DFT results

Crystal & Symmetry & System & Theory & Remark & Formation enthalpy [eV per atom] \\
\hline
BiSbS2I2 & Pmn21 & sheet, 1 layer & r2SCAN+D3(BJ) & - & -0.51 \\
Na$_3$Sr$_3$AsPSb & P$\bar{6}$ & - & MACE-MPA-0+D3(BJ) (machine-learned potential) & - & -0.87 \\
Ca3Ag3As2P & P-62m & - & MACE-MPA-0+D3(BJ) (machine-learned potential) & - & -0.81 \\
ordered K$_{0.5}$Li$_{0.5}$Br & Cmcm & - & HSE06 hybrid DFT & - & -1.82 \\
Ta$_3$NbAs$_4$Se$_4$ & C2 & - & DFT (PBEsol) & - & -0.59 \\
InSbS & C2/m & isolated sheet, 1-layer slab & rVV10 & - & -0.25 \\
ordered BaS$_{0.8}$Te$_{0.2}$ & I4/m & - & r2SCAN meta-GGA & - & -2.33 \\
Au$_4$In$_3$Sb & Pmm2 & - & r2SCAN meta-GGA & - & -0.19 \\
Ag$_4$AlGaB$_2$S$_8$ & C2 & - & r2SCAN meta-GGA & - & -0.56 \\
CaMnCl₄ & P2/m & - & BEEF-vdW & doubtful: it includes the strain energy of another functional's geometry & -1.91 \\
Cs$_8$Ag$_3$AuBi$_4$ & C2/m & - & PET-OMAD-S (machine-learned potential) & - & -0.34 \\
Cs$_2$SnPbSe$_6$ & P1 & - & PET-OMAD-S (machine-learned potential) & - & -0.58 \\